GeSn (P-6m2), neutral Sn vacancy (site 3 of 3), Ge-rich case, periodic cell with 36 atoms | DFT-LDA | defect formation enthalpy ΔH_f: 2.54 eV
As2SSc3, (10-10)-oriented film, around 10 Å thick, {211} surface in the parent cubic setting, substitutional Bi on the outermost Sc sites | HSE | density of electronic states g(E) within roughly 0.2 eV on either side of the Fermi level: 0.195 states/eV per atom
La5OSi3 (Fmmm), neutral La vacancy (17-fold site), 36-atom simulation cell, with respect to the elemental phases | r²SCAN | defect formation enthalpy ΔH_f: 1.97 eV
Rb2NaMnO4 (P21/m), (010) surface, 14.9 Å film | r²SCAN+rVV10 (remark: doubtful: it includes the strain energy of another functional's geometry) | surface energy: 0.50 J m-2